Computed values

## otherwise H-terminated Si(001)-(2×1), reaction BH3(g) → BH2* + H* (dissociative adsorption; BH2 goes to the Ge atom and H to the Si atom) at the two atoms of one dimer (bare Si and bare Ge), 2.36 nm² surface cell
ωB97M-V//r2SCAN+rVV10 with a CCSD(T) cluster correction results
remark: r2SCAN+rVV10 missed its lab check on barriers
activation barrier (from the adsorbed state): 0.02 eV
transition-state energy (relative to the separated reactants): -1.85 eV

## silicon dangling bond with two O back-bonds and one Si back-bond near the SiO₂/Si(001) interface (model no. 2), 0.9 Å into the amorphous SiO2 from interface 1, total charge 0, reaction: Si• + HF → Si-F + H
HSE06 results
remark: one path at one site in one model; the released atom ends up bonded, not free; an end point may not be fully relaxed; not checked against measurements
reaction energy from separated reactants to separated products: -0.46 eV

## BuSH adsorbed on Si(100)-(2×1), with one H on each dimer atom, associative (non-dissociative) adsorption at 0.85 nm⁻²
RPBE-D3//r2SCAN+rVV10 results
remark: not checked against measurements
adsorption energy (negative if bound): -0.37 eV

## Hf₀.₅Zr₀.₅O₂ (Pca2₁) doped with Ti at 6.25% of the cation sublattice, polar-phase (111) in-plane lattice, ε∥ = +3%, this phase in its lowest-energy epitaxial orientation, single quasirandom Hf₁₅Zr₁₅Ti₂O₆₄ supercell
r2SCAN+rVV10 results
remark: not checked against measurements
energy relative to the polar Pca21 film: 0.0 meV per formula unit

## substitutional Sn at a site 4.0 Å below the Rh(110) surface
RPBE on rescaled rev-vdW-DF2 geometries results
remark: the same calculation in rev-vdW-DF2 missed its lab check on pure metals; reference state: run without spin, though it may be magnetic
segregation energy (from the like site 5.2 Å deep, negative if this site is favored): -0.08 eV

## 4-atom silver cluster on the bare (0001) face of β-Si₃N₄, unreacted with the surface
r2SCAN+rVV10 results
remark: this method missed its lab check; the surface is metastable, as it has a lower form
energy of the heaped or upright form less the flat-lying form: 0.09 eV

## Al3Hf in I4/mmm, off-center Cl on Hf's site, D022 structure
RPBE results
remark: not checked against measurements
formation energy relative to that of Cl's most stable site (extreme Al-rich limit, where a native defect costs no energy): 0.00 eV
formation energy relative to that of Cl's most stable site (extreme Hf-rich limit, where a native defect costs no energy): 2.23 eV
formation energy relative to that of Cl's most stable site (chemical potentials midway between their two extremes): 0.79 eV

## Hf₀.₅Zr₀.₅O₂ (polar orthorhombic Pca2₁) doped with Ca on 3.12% of the cation sublattice and charge-balanced by vacancies on 1.56% of O sites, single-domain (001) epitaxial film at -2% in-plane biaxial strain, single Zr₁₆Hf₁₅CaO₆₃ SQS, 1 ∥ long axis, 3 ∥ polarization defined relative to the fluorite phase
r2SCAN+rVV10 results
remark: not checked against measurements
piezoelectric constant e31: -0.51 C/m²
piezoelectric constant e32: -1.75 C/m²
piezoelectric constant e15: 0.01 C/m²
piezoelectric constant e24: 0.78 C/m²

## α-AlF₃(01-12) (CN = 5 site), reaction Al* + 3 F* + 3 HI(g) → Al vacancy + AlI3(g) + 3 HF(g) at a top Al atom (originally bonded to 5 F), 1.92 nm² surface cell
RPBE//r2SCAN+rVV10 results
remark: r2SCAN+rVV10 missed its lab check on which materials etch
overall reaction energy per atom removed: 4.06 eV

## amorphous InGaZnO₄ with a surface OH density of 6.9 nm⁻², C atom (bonded to 3 H and Al; C-Al 1.97 Å) of intact adsorbed AlMe2Cl, surface coverage 0.86 nm⁻²
r2SCAN ΔSCF on r2SCAN+rVV10 geometries results
remark: its lab check passed, but had no case like this; one small patch, and a learned potential made the glass; the surface is metastable, as it has a lower form; a bond of the surface opens
core-level C 1s binding energy (from the vacuum level of the adsorbate-free surface, calibrated to one measured line): 288.33 eV

## FeCl₂(10-14), reaction Fe(PMe3)* + 2 Cl* → Fe vacancy + FeCl2(PMe3)(g) at a top Fe atom (originally bonded to 5 Cl), 1.50 nm² surface cell
HSE06-D3(BJ)//r2SCAN+rVV10 results
remark: not checked against measurements; includes a rearrangement of the surface; the vacancy's form may be peculiar to r2SCAN+rVV10
desorption energy of the etch product: 3.52 eV

## gas-phase dissociative ionization e⁻ + YCl3(OMe2) → YCl2(OMe2) + Cl⁺ + 2 e⁻
B2GP-PLYP-D3(BJ)//ωB97X-D3(BJ) results
remark: not checked against measurements
thermochemical threshold energy at 0 K: 18.54 eV

## the reaction SiCl3I* → SiCl3* + I* on Si-terminated HfSi(210) (axes b < c < a)
optB88-vdW//rev-vdW-DF2 results
remark: the same calculation in rev-vdW-DF2 missed its lab check; an adsorbate has partly split; the barrier may be too low, as DFT didn't follow the whole path; it probably has a faster way to split
activation barrier from the adsorbed reactant: 0.15 eV

## Ru in P6₃/mmc, #194, Ru vacancy at the energy maximum along the 1/3[-12-10] slip on (10-10)
PBEsol on r2SCAN geometries results
remark: not checked against measurements
segregation energy (on the site nearest the fault plane, negative if bound): -0.379 eV
segregation energy (on the lowest site near the fault, negative if bound): -0.577 eV

## an O vacancy in amorphous In-Ga oxide (In:Ga = 2:1), mean over sites, Fermi level at the conduction band minimum, against ½O2
HSE06 (relaxed in HSE06) results
remark: a learned potential made the glass; not checked against measurements; some of its traps are shallow in r2SCAN, and may ionise in a larger cell
formation energy (charge 0): 3.51 eV

## Ni₂Si in Pnma, #62, C on the Si site (C(Si))
RPBE results
remark: not checked against measurements
formation energy relative to that of C's most stable site (extreme Ni-rich limit, where a native defect costs no energy): 0.00 eV
formation energy relative to that of C's most stable site (extreme Si-rich limit, where a native defect costs no energy): 1.45 eV
formation energy relative to that of C's most stable site (chemical potentials midway between their two extremes): 0.27 eV

## Ne + I system (two neutral atoms in free space), lowest-lying state found, rV(r)/(Z_1Z_2) in atomic units
scalar-relativistic r2SCAN results
remark: not checked against measurements
screening function (1.1 Å apart): 0.00832
screening function (1.2 Å apart): 0.00589
screening function (1.3 Å apart): 0.00425
screening function (1.4 Å apart): 0.00313
screening function (1.5 Å apart): 0.00234
screening function (1.6 Å apart): 0.00176

## bare Ta(110), ordered monolayer of the thiol C10H5F17S (R-SH → RS* + ½ H2, R = 1H,1H,2H,2H-perfluorodecyl), 2.61 molecules per nm², 1 per cell
rev-vdW-DF2 results
remark: not checked against measurements
reaction energy per molecule (from the uncoated surface and the gas, negative if favourable): -3.45 eV
reaction energy per area (from the uncoated surface and the gas, negative if favourable): -9.0 eV/nm²
work function of the uncoated surface: 5.06 eV

## gas-phase reaction Cu4I4 → 4 CuI
ωB97M(2)//PBE0-D3(BJ) results
remark: not checked against measurements
dissociation enthalpy at 298 K: 779.4 kJ/mol

## gas-phase reaction InH2(OSiMe3) → InH2 + OSiMe3
a collision-limit estimate on r2SCAN-D4//PBE0-D3(BJ) results
remark: not checked against measurements
log10 of an upper bound on the high-pressure rate constant in s⁻¹ (200 °C): -23.8
log10 of an upper bound on the high-pressure rate constant in s⁻¹ (300 °C): -16.4
log10 of an upper bound on the high-pressure rate constant in s⁻¹ (400 °C): -11.2

## amorphous Al2O3 with 7.2 OH per nm², gain peak (mostly the symmetric C-H stretch of CH3 bonded to Si) in the infrared difference spectrum (after less before, reacting groups only, field normal to the surface, 20 cm-1 line width) of the step O-H* + SiMe3(NMe2) → O-SiMe3* + HNMe2, 1.1 nm² cell
r2SCAN+rVV10 results
remark: not checked against measurements; one small patch, and a learned potential made the glass; the product may have lower forms
infrared intensity gained (per cell, as that of one line of the same height): 6.4 km/mol

## the gas-phase dissociative ionization e⁻ + ReOF4 → ReF4⁺ + O + 2 e⁻
PBE0-D3(BJ)//ωB97X-D3(BJ) results
remark: not checked against measurements
thermochemical threshold energy at 0 K: 15.85 eV

## wurtzite GaN with 41.7% Er on the cation sublattice, zero stress, one Ga₂₈Er₂₀N₄₈ special quasirandom structure (SQS)
r2SCAN results
remark: not checked against measurements
longitudinal sound speed along c at open circuit: 5.39 km/s

## (0001) surface of AlN with three fluorine atoms for every four outermost aluminum atoms, surface Al atom (bonded to 3 N and 2 F; 1.7 Å below the adsorbate-free surface's top heavy atom) beside reacted SiCl4 (split into Cl3Si (on F) and Cl (on Al)), surface coverage 1.00 nm⁻²
r2SCAN on r2SCAN+rVV10 geometries results
remark: the slab has an unscreened polarization field; other products may be lower
Bader charge of Al (ground state): 2.45 e
Bader charge of Al (with the core hole, counting its charge): 2.73 e

## an adatom of N on free-standing monolayer 1T-HfS2
dielectric-dependent range-separated hybrid r2SCAN results
remark: the same atoms are lower as another defect; such values missed their lab check
transition level above valence band (+1/0): 1.00 eV
transition level below conduction band (+1/0): 2.05 eV
transition level relative to the vacuum level (+1/0): -6.49 eV
transition level above valence band (0/-1): 2.01 eV
transition level below conduction band (0/-1): 1.05 eV
transition level relative to the vacuum level (0/-1): -5.49 eV

## CaNi₄B in P6/mmm, #191, cell and coordinates from the r²SCAN meta-GGA
PBEsol + Boltzmann transport with a constant mean free path results
remark: the same calculation in r2SCAN missed its lab check
apparent carrier density from the size of the mean Hall coefficient at 295 K: 5.60 ×10²² cm⁻³
Hall mobility at 295 K per nm of mean free path: 0.650 cm²/(V s)

## gaseous Ru(C2Me2)(CO)3, name: (2-butyne)tricarbonylruthenium
ωB97M-V//ωB97X-D3(BJ) results
remark: not checked against measurements
vertical ionization energy: 8.54 eV
vertical electron affinity: 0.64 eV
adiabatic electron affinity: 1.14 eV
anion vertical detachment energy: 1.57 eV

## Al(CH₃)F/W(110) adsorption system
r2SCAN+rVV10//rev-vdW-DF2 results
remark: the same calculation in rev-vdW-DF2 missed its lab check; some starts fell apart, so it may be short-lived
formation energy (against Al(s), CH4(g), HF(g) and H2(g)): -2.40 eV

## bare Pt(111), one impact of a neutral 14.3 eV Xe atom, incident at 45° from the normal, on a line that passes 1.53 Å from Pt at the top and 1.54 Å from Pt at the top, slab at 0 K, at the moment of the greatest force on the projectile
r2SCAN molecular dynamics results
remark: one trajectory, not a mean
force on the projectile: 17.2 eV/Å
distance from the projectile to the nearest Pt atom: 2.07 Å
depth of the projectile (below the host's highest atom, negative above it): -1.77 Å
kinetic energy of the projectile: 8.76 eV

## N-for-O substitution in amorphous In-Ga oxide with 1 In to every 1 Ga, charge -1, as a nitride ion, with N bonded to Ga at 1.84 Å, In at 2.07 Å, In at 2.12 Å
r2SCAN results
remark: a learned potential made the glass
highest harmonic wavenumber of the defect's atoms, with the host held: 709 cm-1
Bader charge of that N: -1.50 e

## (3 OH + H₂O)/GaN(0001) with one adsorbate atop every surface Ga, band of the scissor of OH2 bonded to Ga (the lower in wavenumber of 2 such; 2 modes per cell), cell area 1.0 nm²
r2SCAN+rVV10 results
remark: the slab has an unscreened polarization field
harmonic wavenumber (intensity-weighted mean): 1540 cm-1
harmonic wavenumber with D in place of H: 1119 cm-1

## gaseous C5H4 (SMILES [C]1C=CC=C1)
ωB97M-V//ωB97X-D3(BJ) results
remark: not checked against measurements
adiabatic ionization energy: 8.56 eV